Crystal  Space group  Method  Volumetric mass density [g/cm³]  Decomposition energy (negative if stable) [meV/atom]  Cohesive energy Ec [eV per atom]  measured
ThIrI (thorium iridium iodide)  P-3m1  r2SCAN+rVV10  9.99  30  6.28  -
ZnMoO4 (zinc molybdenum oxide)  C2221  r2SCAN  2.46  44  5.02  ZnMoO4 (P-1): density = 4.34 g/cm³